Relaxed structures from a DFT study of Ti substituting for Co at the coincidence interface of B20 CoSi(001) with O-terminated α-quartz SiO2(0001)

They can include metastable forms and reference structures, such as a clean host or a free molecule. Learned potentials proposed many of the starting structures, and made any amorphous part.

A periodic cell (Co63Si64Ti), relaxed in r2SCAN:
128
Lattice="0 8.7648 8.7648 8.7648 0 8.7648 8.7648 8.7648 0" pbc="T T T"
Ti 0.625 0.625 0.627
Co 5.02 5.026 0.638
Co 3.777 2.873 1.559
Co 8.128 7.242 1.555
Co 5.939 3.752 2.834
Co 10.317 8.161 2.754
Co 1.557 3.777 2.875
Si 5.062 5.888 2.881
Co 5.89 8.107 2.859
Si 9.483 10.341 2.999
Si 3.709 3.709 3.711
Co 7.215 5.948 3.731
Si 8.074 8.107 3.681
Co 2.873 1.557 3.779
Co 2.832 5.939 3.754
Co 7.192 10.328 3.768
Co 5.026 0.636 5.022
Co 0.636 5.021 5.027
Co 5.028 5.028 5.029
Co 9.4 5.03 5.011
Co 5.009 9.4 5.032
Co 9.404 9.393 5.043
Si 5.888 2.879 5.064
Si 5.88 7.256 5.076
Si 10.263 7.258 5.062
Si 10.283 11.644 5.09
Co 3.752 2.832 5.94
Co 8.107 2.858 5.891
Si 2.879 5.062 5.89
Si 7.256 5.075 5.882
Co 3.729 7.215 5.95
Co 8.121 7.216 5.926
Co 12.501 7.208 5.926
Si 7.25 9.443 5.896
Si 11.649 9.445 5.903
Co 8.122 11.588 5.937
Co 5.948 3.729 7.216
Co 10.327 3.767 7.194
Co 1.553 8.128 7.244
Co 5.925 8.121 7.218
Co 10.31 8.122 7.21
Co 14.672 8.118 7.192
Co 5.925 12.502 7.209
Co 10.317 12.494 7.215
Si 5.075 5.881 7.257
Si 9.443 5.895 7.251
Si 5.06 10.264 7.259
Si 9.445 10.267 7.265
Si 13.831 10.267 7.253
Si 9.443 14.629 7.253
Co 7.242 1.553 8.13
Si 8.107 3.679 8.076
Co 2.858 5.89 8.108
Co 7.216 5.925 8.123
Co 11.588 5.936 8.123
Si 3.679 8.074 8.108
Si 8.075 8.075 8.076
Si 12.451 8.071 8.073
Co 7.209 10.31 8.124
Co 11.594 10.312 8.127
Si 12.469 12.448 8.079
Si 8.072 12.451 8.072
Co 7.19 14.672 8.119
Co 2.752 10.317 8.163
Co 5.03 5.009 9.402
Co 9.393 5.041 9.405
Si 5.894 7.25 9.445
Si 10.267 7.263 9.447
Si 14.629 7.251 9.445
Co 5.041 9.404 9.394
Co 9.4 9.4 9.402
Co 13.754 9.405 9.396
Si 5.901 11.649 9.447
Si 10.271 11.628 9.448
Si 14.644 11.635 9.438
Co 9.394 13.754 9.406
Si 10.299 15.866 9.446
Si 10.341 2.998 9.484
Co 8.161 2.752 10.319
Si 7.258 5.061 10.265
Si 11.644 5.089 10.284
Co 3.767 7.192 10.329
Co 8.122 7.209 10.312
Co 12.494 7.214 10.319
Si 7.263 9.446 10.268
Si 11.628 9.447 10.272
Si 15.866 9.445 10.301
Si 2.997 9.483 10.342
Co 8.125 11.594 10.314
Co 12.506 11.588 10.317
Si 7.252 13.831 10.269
Si 11.656 13.811 10.274
Co 5.935 8.122 11.589
Co 10.312 8.125 11.596
Si 5.089 10.283 11.646
Si 9.447 10.271 11.63
Co 10.316 12.506 11.59
Co 14.714 12.495 11.582
Si 9.437 14.645 11.636
Si 13.839 14.64 11.636
Si 9.445 5.901 11.651
Si 13.811 10.272 11.658
Si 8.077 12.469 12.45
Co 7.207 5.925 12.503
Si 8.071 8.072 12.452
Si 12.448 8.077 12.471
Co 7.214 10.317 12.496
Co 11.588 10.316 12.508
Si 12.459 12.459 12.46
Si 16.837 12.467 12.471
Co 11.58 14.714 12.496
Si 12.47 16.837 12.469
Si 10.267 7.252 13.832
Co 9.405 9.394 13.756
Si 14.639 11.635 13.841
Si 10.272 11.656 13.812
Co 13.777 13.777 13.778
Si 14.644 16.013 13.819
Si 7.251 9.443 14.63
Si 11.634 9.437 14.646
Si 11.635 13.839 14.641
Si 16.013 13.818 14.645
Co 8.118 7.191 14.674
Co 12.494 11.581 14.715
Si 9.445 10.3 15.868
Si 13.818 14.644 16.014
Si 12.467 12.47 16.838
Si 16.782 16.781 16.783

A periodic cell (Co80O84Si116Ti), relaxed in r2SCAN with the first 53 atoms held:
281
Lattice="8.7644 0 0 -4.3822 17.5288 0 0.4487 0.4788 22.386" pbc="T T T"
Si 4.961 2.106 0.055
Si 5.24 7.024 0.192
Co 1.742 8.999 0.379
Si 0.798 11.449 0.407
Si 0.875 2.585 0.453
Si -3.545 15.672 0.505
Si 0.904 15.664 0.513
Co 1.72 0.313 0.612
Co 6.08 4.742 0.554
Co 1.71 4.808 0.555
Si 0.775 6.864 0.585
Co 6.117 9.206 0.722
Co 1.696 13.531 0.729
Co 6.09 0.322 0.773
Co -2.66 13.545 0.801
Si -0.496 4.602 1.247
Si 8.269 0.207 1.279
Si -0.508 8.976 1.32
Si 3.877 13.313 1.329
Si 3.868 0.141 1.441
Co 3.057 2.437 1.383
Si 3.843 4.599 1.356
Co -1.408 6.84 1.446
Co 3.075 6.915 1.446
Si 3.875 9.056 1.356
Co -1.292 11.284 1.366
Si -0.504 13.457 1.439
Co 7.423 2.461 1.516
Co 2.893 11.208 1.535
Co -1.381 15.606 1.588
Co 3.031 15.618 1.562
Si 5.923 9.866 20.24
Si 1.779 1.91 20.289
Si 1.935 6.838 20.293
Si 1.665 12.05 20.29
Si -2.712 14.77 20.303
Si 1.408 17.558 20.334
Si 5.902 5.007 20.362
O 5.599 11.293 20.96
O 2.257 5.487 21.055
O 2.32 0.68 21.152
O 5.605 1.396 21.216
O 0.958 2.953 21.24
O -2.026 13.551 21.185
O 5.63 6.295 21.336
O 5.339 15.816 21.296
O 1.158 16.252 21.252
O 1.503 8 21.426
O 6.083 8.739 21.401
O 1.635 10.843 21.438
O 1.351 13.187 21.415
O 6.093 3.86 21.544
Si -2.283 12.115 22.076
Co 0.836 1.571 2.686
Co 5.191 1.593 2.737
Si 1.706 3.802 2.689
Si 6.035 3.796 2.654
Co 0.836 5.946 2.71
Co 5.182 5.955 2.687
Si 1.687 8.201 2.693
Si 6.037 8.175 2.73
Co 0.754 10.287 2.697
Co 5.195 10.34 2.793
Si -2.735 12.515 2.778
Si 1.659 12.567 2.795
Co 0.806 14.725 2.842
Co 5.152 14.713 2.784
Si -2.722 16.949 2.78
Si 1.687 16.943 2.812
Si -1.334 5.955 3.526
Si 3.062 5.98 3.542
Si -1.358 10.358 3.544
Si 3.053 1.595 3.557
Si 7.442 1.594 3.569
Co -0.409 3.732 3.596
Co 3.933 3.721 3.604
Co -0.447 8.101 3.619
Co 3.936 8.121 3.638
Si 3.041 10.357 3.586
Si -1.349 14.735 3.641
Si 3.036 14.734 3.635
Co -0.462 12.485 3.674
Co 3.91 12.486 3.683
Co -0.448 16.88 3.694
Co 3.941 16.893 3.671
Co 1.738 0.289 4.93
Co 6.131 0.269 4.944
Si 0.874 2.412 4.948
Si 5.259 2.409 4.939
Co 1.754 4.64 4.874
Co 6.126 4.633 4.86
Si 0.876 6.782 4.927
Si 5.25 6.77 4.921
Co 1.726 9.034 4.888
Co 6.095 9.028 4.902
Co -2.658 13.415 4.948
Si 0.849 11.164 4.967
Si 5.237 11.178 4.99
Co 1.716 13.403 4.979
Si -3.54 15.572 4.996
Si 0.858 15.565 5.04
Si -0.502 4.603 5.727
Si 3.888 4.588 5.736
Si -0.533 8.986 5.74
Si 3.866 0.23 5.822
Si 8.244 0.217 5.823
Co 3.021 2.439 5.836
Co 7.395 2.465 5.8
Co -1.381 6.827 5.77
Co 3.01 6.833 5.8
Si 3.864 8.981 5.772
Co -1.386 11.235 5.846
Co 2.966 11.223 5.849
Si -0.503 13.368 5.818
Si 3.855 13.361 5.815
Co -1.389 15.653 5.841
Co 2.979 15.632 5.87
Co 5.208 1.517 7.069
Co 0.772 1.553 7.091
Si 1.695 3.749 7.12
Co 0.829 5.91 7.068
Co 5.202 5.913 7.064
Si 1.685 8.127 7.141
Si 6.048 8.147 7.104
Co 0.809 10.246 7.076
Co 5.166 10.299 7.122
Co 5.153 14.732 7.118
Si 6.095 3.734 7.175
Si -2.739 12.547 7.205
Co 0.793 14.69 7.196
Si -2.7 16.973 7.188
Si 1.634 12.472 7.347
Si 1.66 16.953 7.314
Si -1.44 14.677 7.816
Co 3.952 3.753 7.921
Si -1.299 5.997 7.922
Si 3.046 5.95 7.929
Co -0.464 8.105 7.942
Si 2.986 10.286 7.921
Si 2.97 14.693 7.914
Si 7.401 1.536 7.97
Co -0.419 3.779 7.951
Co 3.889 8.073 8.041
Si -1.255 10.401 7.987
Co 3.895 12.491 8.007
Si 3.191 1.614 8.074
Co -0.549 12.625 8.09
Co 3.934 16.899 8.129
Co -0.482 16.792 8.261
Co 1.712 0.428 9.215
Co 6.175 4.731 9.204
Co 6.12 9.057 9.184
Co 1.709 4.656 9.26
Si 5.306 6.809 9.33
Si 0.828 6.808 9.423
Co 1.752 8.926 9.389
Si 5.164 11.104 9.427
Co -2.733 13.426 9.384
Co 1.74 16.009 9.425
Si 0.781 2.461 9.513
Co 0.578 11.087 9.526
Co 1.864 13.414 9.5
Si -2.872 15.768 9.504
Co 5.453 0.854 9.599
Co 7.206 2.652 9.845
Co 3.902 14.932 9.841
Si 4.043 4.688 9.921
Si -0.508 9.101 10.005
Co 2.889 11.103 9.952
Ti -0.198 14.58 10.009
Co 3.081 2.533 10.116
Co -1.32 6.992 10.138
Si 3.974 9.025 10.14
Si -0.5 4.729 10.167
Co 2.98 6.684 10.22
Si 3.204 17.63 10.185
Si -1.315 11.987 10.356
Si -0.872 17.743 10.491
Si 4.012 12.903 10.614
Si 2.009 14.812 11.271
Si 5.696 2.129 11.385
Si 1.905 5.102 11.411
Si 1.604 10.029 11.434
O 4.035 8.076 11.576
O 3.832 17.697 11.728
O 0.213 4.94 11.888
O 0.28 14.906 11.922
O 4.268 2.745 12.002
O 7.135 6.793 12.001
O -1.404 11.931 12.016
O -1.118 17.058 12.001
O 4.264 12.722 12.239
O 0.183 9.893 12.297
O 6.528 1.878 12.791
O 2.538 4.519 12.793
O 2.56 9.786 12.768
O 2.603 14.724 12.781
Si -0.677 5.97 12.94
Si -0.409 15.984 12.989
Si 7.882 1.008 13.083
Si 3.645 8.635 13.078
Si -0.556 11.088 13.116
Si 3.651 3.477 13.331
Si 3.7 13.695 13.393
O 0.357 1.939 13.565
O 0.485 6.819 13.673
O 4.921 9.284 13.789
O 0.514 12.062 13.844
O 0.674 16.775 13.861
O 7.358 4.996 14.001
O 3.021 7.457 13.992
O 4.873 14.603 13.973
O -1.363 15.137 13.971
O 4.791 4.281 14.104
O 2.916 2.357 14.214
O -1.469 10.356 14.199
O 3.154 17.528 14.3
O 3.003 12.794 14.524
Si 1.43 2.037 14.787
Si 1.646 7.058 14.764
Si 6.054 9.609 14.883
Si -2.582 14.594 14.891
Si 6.142 4.539 14.955
Si 1.779 17.063 15.009
Si 1.588 12.234 15.051
O 1.478 0.606 15.507
O -2.342 13.098 15.474
O 1.88 5.716 15.615
O 6.541 8.226 15.558
O 6.543 3.171 15.7
O 1.199 8.257 15.746
O 1.891 10.806 15.719
O 1.065 3.208 15.835
O 2.083 15.7 15.809
O 5.618 0.703 15.993
O 5.83 5.708 16.022
O 5.501 10.634 16.005
O 1.014 13.292 16.138
O -2.866 15.562 16.136
Si 1.464 9.564 16.644
Si 5.891 12.078 16.628
Si 1.449 4.551 16.652
Si 6.094 7.153 16.683
Si -2.98 17.063 16.705
Si 6.011 2.076 16.77
Si 1.476 14.66 16.886
O 4.714 7.657 17.349
O 4.542 12.613 17.328
O 0.098 9.951 17.405
O 4.726 2.674 17.534
O 0.122 4.966 17.476
O 4.393 17.191 17.52
O 2.717 4.36 17.629
O 0.178 15.325 17.56
O -1.68 17.28 17.63
O 2.65 9.29 17.697
O -1.681 11.907 17.714
O 7.217 1.797 17.798
O 7.268 7.038 17.786
O 2.625 14.329 17.973
Si 3.82 8.459 18.422
Si 3.798 3.559 18.523
Si -0.627 10.931 18.454
Si 3.787 13.361 18.542
Si -0.662 16.364 18.48
Si 8.184 0.757 18.574
Si -0.528 5.984 18.552
O 0.701 1.536 19.132
O 0.347 17.439 19.13
O 4.746 9.521 19.216
O 0.468 11.837 19.232
O 4.751 4.623 19.32
O 0.654 6.783 19.286
O 4.902 14.19 19.34
O 3.197 7.413 19.462
O -1.418 9.989 19.499
O 3.053 12.268 19.506
O -1.508 15.441 19.49
O 3.047 2.627 19.572
O 7.31 5.167 19.603
O 2.912 17.564 19.716

A periodic cell (Co80O84Si116Ti), relaxed in r2SCAN with the first 53 atoms held:
281
Lattice="8.7644 0 0 -4.3822 17.5288 0 0.4487 0.4788 22.386" pbc="T T T"
Si 4.961 2.106 0.055
Si 5.24 7.024 0.192
Co 1.742 8.999 0.379
Si 0.798 11.449 0.407
Si 0.875 2.585 0.453
Si -3.545 15.672 0.505
Si 0.904 15.664 0.513
Co 1.72 0.313 0.612
Co 6.08 4.742 0.554
Co 1.71 4.808 0.555
Si 0.775 6.864 0.585
Co 6.117 9.206 0.722
Co 1.696 13.531 0.729
Co 6.09 0.322 0.773
Co -2.66 13.545 0.801
Si -0.496 4.602 1.247
Si 8.269 0.207 1.279
Si -0.508 8.976 1.32
Si 3.877 13.313 1.329
Si 3.868 0.141 1.441
Co 3.057 2.437 1.383
Si 3.843 4.599 1.356
Co -1.408 6.84 1.446
Co 3.075 6.915 1.446
Si 3.875 9.056 1.356
Co -1.292 11.284 1.366
Si -0.504 13.457 1.439
Co 7.423 2.461 1.516
Co 2.893 11.208 1.535
Co -1.381 15.606 1.588
Co 3.031 15.618 1.562
Si 5.923 9.866 20.24
Si 1.779 1.91 20.289
Si 1.935 6.838 20.293
Si 1.665 12.05 20.29
Si -2.712 14.77 20.303
Si 1.408 17.558 20.334
Si 5.902 5.007 20.362
O 5.599 11.293 20.96
O 2.257 5.487 21.055
O 2.32 0.68 21.152
O 5.605 1.396 21.216
O 0.958 2.953 21.24
O -2.026 13.551 21.185
O 5.63 6.295 21.336
O 5.339 15.816 21.296
O 1.158 16.252 21.252
O 1.503 8 21.426
O 6.083 8.739 21.401
O 1.635 10.843 21.438
O 1.351 13.187 21.415
O 6.093 3.86 21.544
Si -2.283 12.115 22.076
Co 0.831 1.567 2.685
Co 5.184 1.592 2.732
Si 1.703 3.799 2.688
Si 6.032 3.794 2.651
Co 0.836 5.945 2.709
Co 5.181 5.955 2.684
Si 1.687 8.201 2.691
Si 6.037 8.174 2.728
Co 0.754 10.287 2.694
Co 5.193 10.34 2.791
Si -2.739 12.514 2.777
Si 1.661 12.568 2.792
Co 0.803 14.727 2.844
Co 5.146 14.711 2.783
Si -2.728 16.944 2.784
Si 1.682 16.942 2.813
Si -1.333 5.952 3.523
Si 3.062 5.979 3.54
Si -1.359 10.355 3.542
Si 3.043 1.588 3.558
Si 7.434 1.589 3.566
Co -0.409 3.729 3.592
Co 3.927 3.717 3.6
Co -0.446 8.098 3.617
Co 3.936 8.12 3.636
Si 3.041 10.358 3.586
Si -1.357 14.732 3.64
Si 3.035 14.738 3.641
Co -0.463 12.48 3.665
Co 3.91 12.486 3.692
Co -0.457 16.876 3.697
Co 3.933 16.886 3.679
Co 1.718 0.277 4.938
Co 6.122 0.265 4.946
Si 5.245 2.402 4.929
Co 1.75 4.638 4.87
Co 6.122 4.631 4.853
Si 0.878 6.782 4.925
Si 5.25 6.768 4.917
Co 1.73 9.032 4.884
Co 6.096 9.025 4.897
Co -2.668 13.413 4.944
Si 0.863 2.4 4.952
Si 0.854 11.165 4.96
Si 5.235 11.173 4.993
Co 1.726 13.405 4.972
Si -3.557 15.562 5.011
Si 0.862 15.569 5.043
Si -0.501 4.603 5.722
Si 3.881 4.579 5.732
Si -0.532 8.982 5.738
Si 3.834 0.212 5.832
Si 8.234 0.222 5.827
Co 2.996 2.43 5.831
Co 7.393 2.467 5.776
Co -1.381 6.819 5.762
Co 3.015 6.83 5.796
Si 3.863 8.98 5.77
Co -1.388 11.219 5.84
Si -0.502 13.365 5.786
Si 3.844 13.365 5.834
Co -1.415 15.641 5.836
Co 2.965 11.226 5.851
Co 2.987 15.634 5.91
Co 5.161 1.528 7.046
Co 0.767 1.536 7.123
Si 1.695 3.75 7.112
Co 0.842 5.911 7.061
Co 5.2 5.906 7.056
Si 1.701 8.132 7.136
Si 6.057 8.144 7.094
Co 0.818 10.248 7.059
Co 5.159 10.286 7.119
Si 6.083 3.738 7.15
Si -2.743 12.527 7.195
Co 0.825 14.676 7.15
Co 5.114 14.707 7.153
Si -2.76 16.912 7.254
Si 1.636 16.944 7.319
Si 1.667 12.5 7.363
Si -1.414 14.638 7.775
Si 7.333 1.606 7.914
Co 3.942 3.736 7.907
Co -0.41 3.777 7.939
Si 3.054 5.948 7.925
Si -1.293 5.985 7.912
Co -0.446 8.086 7.923
Si 2.99 10.299 7.942
Co 3.906 8.074 8.045
Si -1.235 10.415 8.029
Co 3.908 12.495 8.034
Co -0.537 12.565 7.993
Si 3.119 1.575 8.066
Si 2.993 14.714 8.052
Co 3.837 16.937 8.148
Co -0.519 16.832 8.162
Co 6.182 4.706 9.186
Co 6.151 9.044 9.166
Co 1.659 0.309 9.314
Co 1.734 4.645 9.271
Si 5.312 6.792 9.322
Co -2.691 13.415 9.345
Si 0.848 6.804 9.408
Co 1.779 8.91 9.392
Co 0.713 11.099 9.444
Si 5.27 11.114 9.433
Co 5.569 0.816 9.483
Si 0.88 2.473 9.516
Co 1.75 16.015 9.508
Co 1.945 13.375 9.613
Co -0.263 14.613 9.625
Si -2.264 15.669 9.81
Co 7.296 2.662 9.876
Si 4.055 4.671 9.912
Si -0.491 9.101 9.973
Co 2.971 11.084 9.98
Si 8.117 0.612 10.121
Co 3.137 2.492 10.085
Co -1.311 6.984 10.106
Si -0.473 4.743 10.153
Co 3.006 6.684 10.215
Si 4.03 9.041 10.153
Si -0.755 12.557 10.378
Si 4.126 12.955 10.498
Ti 3.927 15.593 10.504
Si -0.701 17.657 10.459
Si 5.762 2.073 11.329
Si 1.437 14.762 11.309
Si 1.918 5.131 11.422
Si 1.516 10.045 11.383
O 4.054 8.113 11.599
O 3.904 17.503 11.738
O 0.237 5.008 11.907
O 7.095 6.797 11.95
O -1.164 12.182 11.94
O 4.344 2.729 11.96
O -0.896 17.11 12.033
O 0.08 9.909 12.23
O 4.34 12.742 12.157
O 2.899 14.886 12.252
O 0.425 14.872 12.585
O 2.462 9.801 12.72
O 6.484 1.651 12.751
O 2.549 4.451 12.755
Si -0.789 5.931 12.921
Si -0.741 11.067 13.032
Si 7.847 0.838 13.09
Si 3.462 8.581 13.062
Si 3.591 13.709 13.204
Si -0.468 16.072 13.204
Si 3.635 3.377 13.286
O 0.262 1.836 13.577
O 2.709 7.322 13.732
O -1.974 10.302 13.696
O 7.182 4.833 13.798
O 0.166 6.776 13.899
O -1.702 15.345 13.948
O 2.509 12.899 14.05
O 2.846 2.214 14.06
O 4.55 9.099 14.103
O 4.616 14.499 14.123
O 4.677 4.134 14.225
O 0.137 11.772 14.18
O 0.408 16.901 14.266
O 3.077 17.35 14.27
Si 1.393 2 14.741
Si 1.484 7.07 14.765
Si 5.89 9.605 14.822
Si 6.083 4.509 14.925
Si -2.769 14.642 14.93
Si 1.426 12.22 15.029
Si 1.746 17.058 15.148
O 1.44 0.614 15.537
O 6.58 8.327 15.54
O -2.351 13.178 15.488
O 1.111 3.249 15.729
O 1.828 5.803 15.688
O 1.234 8.389 15.652
O 2.055 10.913 15.74
O 6.583 3.234 15.773
O 5.85 5.791 15.875
O 2.093 15.666 15.872
O 5.55 10.704 15.951
O 5.813 0.73 16.17
O 0.993 13.287 16.163
O -3.052 15.571 16.202
Si 1.446 4.551 16.638
Si 6.14 7.194 16.618
Si 1.538 9.648 16.607
Si 5.903 12.127 16.62
Si -3.056 17.085 16.74
Si 6.069 2.16 16.868
Si 1.452 14.638 16.931
O 4.531 12.631 17.313
O 4.775 7.658 17.35
O 0.161 10.045 17.358
O 4.718 2.7 17.547
O 0.119 4.886 17.498
O 4.301 17.282 17.511
O 2.712 4.353 17.612
O 0.147 15.327 17.567
O -1.736 17.259 17.649
O 7.331 7.01 17.694
O 2.686 9.273 17.665
O -1.68 11.94 17.712
O 7.228 1.971 17.966
O 2.584 14.3 18.032
Si 3.844 8.443 18.41
Si -0.621 10.954 18.436
Si 3.786 3.576 18.534
Si -0.516 5.961 18.528
Si -0.682 16.37 18.488
Si 8.163 0.823 18.615
Si 3.782 13.348 18.554
O 0.729 1.531 19.128
O 0.342 17.442 19.129
O 4.741 9.513 19.226
O 0.455 11.855 19.247
O 4.737 4.641 19.329
O 0.659 6.763 19.274
O 4.902 14.184 19.341
O 3.194 7.404 19.443
O -1.429 9.991 19.457
O 3.063 12.24 19.513
O -1.503 15.443 19.51
O 3.047 2.64 19.585
O 7.294 5.187 19.585
O 2.914 17.577 19.736

A periodic cell (Co80O84Si116Ti), relaxed in r2SCAN with the first 53 atoms held:
281
Lattice="8.7644 0 0 -4.3822 17.5288 0 0.4487 0.4788 22.386" pbc="T T T"
Si 4.961 2.106 0.055
Si 5.24 7.024 0.192
Co 1.742 8.999 0.379
Si 0.798 11.449 0.407
Si 0.875 2.585 0.453
Si -3.545 15.672 0.505
Si 0.904 15.664 0.513
Co 1.72 0.313 0.612
Co 6.08 4.742 0.554
Co 1.71 4.808 0.555
Si 0.775 6.864 0.585
Co 6.117 9.206 0.722
Co 1.696 13.531 0.729
Co 6.09 0.322 0.773
Co -2.66 13.545 0.801
Si -0.496 4.602 1.247
Si 8.269 0.207 1.279
Si -0.508 8.976 1.32
Si 3.877 13.313 1.329
Si 3.868 0.141 1.441
Co 3.057 2.437 1.383
Si 3.843 4.599 1.356
Co -1.408 6.84 1.446
Co 3.075 6.915 1.446
Si 3.875 9.056 1.356
Co -1.292 11.284 1.366
Si -0.504 13.457 1.439
Co 7.423 2.461 1.516
Co 2.893 11.208 1.535
Co -1.381 15.606 1.588
Co 3.031 15.618 1.562
Si 5.923 9.866 20.24
Si 1.779 1.91 20.289
Si 1.935 6.838 20.293
Si 1.665 12.05 20.29
Si -2.712 14.77 20.303
Si 1.408 17.558 20.334
Si 5.902 5.007 20.362
O 5.599 11.293 20.96
O 2.257 5.487 21.055
O 2.32 0.68 21.152
O 5.605 1.396 21.216
O 0.958 2.953 21.24
O -2.026 13.551 21.185
O 5.63 6.295 21.336
O 5.339 15.816 21.296
O 1.158 16.252 21.252
O 1.503 8 21.426
O 6.083 8.739 21.401
O 1.635 10.843 21.438
O 1.351 13.187 21.415
O 6.093 3.86 21.544
Si -2.283 12.115 22.076
Co 0.837 1.568 2.682
Co 5.193 1.595 2.725
Si 1.706 3.801 2.688
Si 6.037 3.797 2.65
Co 0.836 5.943 2.711
Co 5.181 5.954 2.686
Si 1.685 8.199 2.694
Si 6.036 8.173 2.729
Co 0.752 10.285 2.696
Co 5.191 10.338 2.794
Si -2.74 12.511 2.778
Si 1.658 12.563 2.792
Co 0.804 14.724 2.839
Co 5.149 14.708 2.782
Si -2.725 16.943 2.779
Si 1.689 16.941 2.808
Si 3.052 1.588 3.545
Si -1.333 5.952 3.526
Si 3.061 5.978 3.543
Si -1.361 10.352 3.545
Si 7.446 1.588 3.562
Co -0.407 3.729 3.594
Co 3.933 3.721 3.598
Co -0.447 8.095 3.621
Co 3.934 8.118 3.64
Si 3.037 10.355 3.588
Si -1.355 14.729 3.639
Si 3.037 14.73 3.634
Co -0.465 12.477 3.668
Co 3.908 12.481 3.692
Co -0.447 16.876 3.685
Co 3.941 16.882 3.672
Co 1.736 0.275 4.924
Co 6.142 0.265 4.937
Si 0.871 2.4 4.943
Si 5.273 2.408 4.916
Co 1.755 4.633 4.877
Co 6.128 4.631 4.858
Si 0.875 6.775 4.931
Si 5.248 6.765 4.922
Co 1.725 9.028 4.889
Co 6.093 9.022 4.9
Co -2.672 13.409 4.947
Si 0.848 11.161 4.964
Si 5.232 11.172 4.996
Co 1.724 13.399 4.967
Si -3.548 15.559 5.01
Si 0.866 15.566 5.026
Si -0.497 4.594 5.726
Si 3.887 4.579 5.736
Si -0.538 8.977 5.743
Si 3.876 0.218 5.796
Si 8.255 0.207 5.823
Co 3.024 2.445 5.793
Co 7.406 2.452 5.784
Co -1.383 6.813 5.772
Co 3.011 6.822 5.806
Si 3.858 8.975 5.772
Co -1.393 11.219 5.848
Si -0.514 13.36 5.797
Si 3.846 13.363 5.835
Co -1.402 15.638 5.828
Co 2.958 11.227 5.857
Co 2.991 15.625 5.885
Co 5.242 1.534 7.045
Co 0.787 1.524 7.107
Si 1.705 3.727 7.135
Co 0.843 5.893 7.074
Co 5.189 5.891 7.062
Si 1.689 8.123 7.138
Si 6.051 8.142 7.095
Co 0.803 10.241 7.065
Co 5.15 10.287 7.12
Co 0.806 14.688 7.125
Si 6.096 3.73 7.161
Si -2.75 12.534 7.2
Co 5.127 14.717 7.16
Si -2.726 16.922 7.229
Si 1.705 16.951 7.308
Si 1.639 12.499 7.355
Si -1.401 14.667 7.807
Si 3.151 1.548 7.893
Co -0.425 3.759 7.932
Si 3.042 5.934 7.941
Si -1.29 5.976 7.92
Co -0.455 8.081 7.932
Si 2.98 10.292 7.934
Si 7.397 1.539 7.958
Co 3.937 3.701 7.968
Co 3.896 8.071 8.041
Si -1.252 10.418 8.033
Co 3.878 12.497 8.035
Co -0.549 12.58 8.024
Si 2.916 14.701 7.989
Co -0.439 16.864 8.035
Co 3.897 16.919 8.178
Co 6.181 4.719 9.191
Co 6.137 9.047 9.169
Co 1.823 0.443 9.258
Co 1.737 4.587 9.295
Si 5.323 6.812 9.315
Co -2.729 13.383 9.334
Si 0.829 6.78 9.406
Co 1.755 8.911 9.387
Co 0.671 11.096 9.44
Si 5.238 11.119 9.436
Si 0.692 2.403 9.518
Co 1.651 16.082 9.505
Co 5.232 0.977 9.595
Co 1.8 13.367 9.61
Co -0.492 14.828 9.745
Si -2.732 15.707 9.668
Co 7.181 2.636 9.856
Co 3.922 14.998 9.868
Si 4.069 4.771 9.951
Si -0.505 9.106 9.985
Co 2.911 11.084 9.972
Co -1.308 6.979 10.13
Si 4.011 9.046 10.137
Si -0.483 4.688 10.175
Co 2.958 6.721 10.214
Si 3.156 17.72 10.216
Ti 3.336 2.315 10.321
Si -0.785 12.619 10.38
Si -0.719 17.05 10.447
Si 4.054 12.913 10.559
Si 1.654 14.789 11.334
Si 1.932 5.124 11.424
Si 1.569 10.001 11.406
Si 5.836 2.119 11.465
O 4.043 8.089 11.569
O 3.813 17.67 11.757
O 0.242 4.957 11.903
O -1.181 12.195 11.939
O 7.144 6.793 11.989
O 4.329 2.666 12.104
O -1.021 16.985 12.101
O 0.111 9.955 12.213
O 4.308 12.703 12.182
O 0.367 14.814 12.375
O 2.823 14.834 12.502
O 2.567 4.47 12.783
O 2.474 9.724 12.764
O 6.575 1.837 12.9
Si -0.659 5.987 12.936
Si -0.565 11.187 13.045
Si 7.944 0.966 13.134
Si 3.61 8.621 13.067
Si -0.355 15.998 13.209
Si 3.746 13.755 13.275
Si 3.692 3.488 13.392
O 0.433 1.911 13.564
O 0.474 6.863 13.681
O 4.839 9.304 13.818
O 0.527 12.004 13.901
O 4.946 14.597 13.902
O 7.394 5.005 14.002
O 3.021 7.413 13.965
O -1.617 10.481 14.018
O 0.69 16.91 14.021
O 4.834 4.32 14.113
O 2.963 2.39 14.298
O -1.352 15.297 14.254
O 2.962 12.92 14.408
O 3.24 17.513 14.376
Si 1.463 2.045 14.823
Si 1.644 7.089 14.765
Si 6.023 9.684 14.834
Si 6.179 4.596 14.974
Si 1.633 12.274 15.043
Si -2.634 14.646 14.973
Si 1.855 17.11 15.112
O 1.518 0.619 15.542
O 6.572 8.327 15.532
O -2.354 13.156 15.543
O 1.855 5.751 15.63
O 1.244 8.332 15.71
O 2.018 10.873 15.744
O 1.054 3.229 15.844
O 6.569 3.252 15.764
O 2.132 15.72 15.872
O 5.857 5.805 15.985
O 5.506 10.684 15.991
O 5.754 0.753 16.116
O 1.051 13.31 16.146
O -3.093 15.568 16.204
Si 1.501 9.632 16.629
Si 1.42 4.579 16.66
Si 6.116 7.248 16.657
Si 5.87 12.111 16.657
Si -3.056 17.085 16.736
Si 6.032 2.169 16.844
Si 1.477 14.676 16.913
O 4.723 7.725 17.322
O 0.106 10.034 17.343
O 4.498 12.624 17.332
O 4.68 2.733 17.51
O 0.079 5 17.455
O 0.155 15.34 17.542
O 4.295 17.322 17.483
O 2.667 4.398 17.666
O 2.626 9.306 17.732
O -1.753 17.241 17.672
O 7.277 7.105 17.775
O -1.72 11.926 17.76
O 7.181 1.965 17.953
O 2.588 14.341 18.041
Si 3.813 8.473 18.424
Si -0.635 10.946 18.447
Si 3.768 3.592 18.534
Si -0.545 6.024 18.54
Si -0.678 16.36 18.488
Si 8.148 0.841 18.604
Si 3.77 13.371 18.561
O 0.71 1.552 19.133
O 0.34 17.437 19.13
O 4.732 9.527 19.234
O 0.462 11.838 19.239
O 4.737 4.638 19.331
O 0.651 6.789 19.287
O 4.904 14.196 19.337
O 3.198 7.402 19.446
O -1.421 9.976 19.478
O 3.06 12.262 19.523
O -1.485 15.423 19.515
O 3.048 2.632 19.579
O 7.292 5.197 19.582
O 2.912 17.581 19.728
